DFT results

Formula; Symmetry; experiment; Method; Result
scheelite strontium tungstate; -; -; DFT-HSE06; calculated direct gap E_g^dir 6.07 eV
Hg₃TeS₂; Cc, #9; -; DFT-HSE06; "calculated direct gap E_g^dir 0.09 eV; calculated fundamental gap including spin–orbit effects 0.00 eV; density ρ 7.62 g/cc; signed distance to the hull of all other phases (positive above) 20 meV atom⁻¹"
KLuO₂; R-3m, #166; -; DFT-HSE06; calculated direct gap E_g^dir 5.45 eV
CaTiN₂; P4/nmm, #129; -; DFT-HSE06; calculated direct gap E_g^dir 1.94 eV
calcium nitride; C2/m, #12; Ca3N2 (α, anti-bixbyite, Ia-3): band gap = 1.55 eV; DFT-HSE06; calculated direct gap E_g^dir 2.53 eV
Na₄SeS; P4/mmm, #123; -; DFT-HSE06; "calculated direct gap E_g^dir 3.24 eV; calculated fundamental gap including spin–orbit effects 3.14 eV"
PbVTeO₆; P-31c, #163; -; DFT-HSE06; calculated direct gap E_g^dir 2.85 eV
In₂Se₂S; Cc, #9; -; DFT-HSE06; "calculated direct gap E_g^dir 1.96 eV; calculated fundamental gap including spin–orbit effects 1.90 eV"